Computed values

When conduction-band electrons in ZrTe5 (Cmcm, orthorhombic) is calculated with HSE06+SOC, the absolute Seebeck coefficient S(T = 300 K) at doping level N = 1e+18 cm⁻³ is -188 uV/K, the absolute Seebeck coefficient S(T = 300 K) at doping level N = 1e+19 cm⁻³ is -225 uV/K, the absolute Seebeck coefficient S(T = 300 K) at doping level N = 1e+20 cm⁻³ is -115 uV/K and the absolute Seebeck coefficient S(T = 300 K) at doping level N = 1e+21 cm⁻³ is -45 uV/K.
We ran r2SCAN+SOC on CdS (R3m, rhombohedral) and found that its S_undoped(900 K) with DOS scattering is -879 uV/K.
We ran DFT (r2SCAN) on Lu15YO24 (C2) (remark: without LO-TO splitting) and found that its highest optical phonon frequency at Γ is 614 cm-1.
We ran DFT (r2SCAN) on gittinsite (ZrCaSi2O7) and found that its optical dielectric constant is 3.17, its ionic permittivity is 7.94, its refractive index (RI) is 1.78, its birefringence is 0.046, its sub-bandgap reflectance is 0.079 and its electronic polarizability is 13.7 Å³ per formula unit. Experiment gives it a refractive index of 1.736 (gittinsite, at 589 nm).
We ran DFT (r2SCAN) on huntite-type TmAl3B4O12 and found that its single-axis rms displacement u_rms (Tm, 298 K) is 0.071 Å, its single-axis rms displacement u_rms (Al, 298 K) is 0.058 Å, its single-axis rms displacement u_rms (B, 298 K) is 0.063 Å and its single-axis rms displacement u_rms (O, 298 K) is 0.071 Å.
When Zn2MnTe3 (Cc) is calculated with r2SCAN+rVV10 and PBEsol+U, the C46 is -6.4 GPa.
We ran r2SCAN+SOC on p-type carriers in Ni2BaS4 (P2_1/m, monoclinic) (remark: The undoped crystal's own electrons and holes change the coefficient by 10 μV/K or more up to 10¹⁸ per cm³ at 600 K and up to 10²⁰ at 900 K, and the second set's often at heavier doping and lower temperature too. Those values, of which some even have their sign reversed, hang on the gap, and on giving electrons and holes the same relaxation time. r2SCAN usually makes a gap too narrow. HSE06 gives these bands a gap of 1.95 eV) and found that its maximum power factor per unit relaxation time (PF/τ) at room temperature is 8.1 ×10¹⁰ W/(m K² s), its maximum power factor per unit relaxation time (PF/τ) at 600 K is 13 ×10¹⁰ W/(m K² s) and its maximum power factor per unit relaxation time (PF/τ) at 900 K is 15 ×10¹⁰ W/(m K² s).
We ran DFT (r2SCAN) on PdCrO4 (Cmmm) (at 600 K) and found that its median velocity of phonons carrying heat along the worst-conducting direction is 3.1 km/s and its median τ of heat-carrying phonons along the direction of lowest κ is 5.5 ps.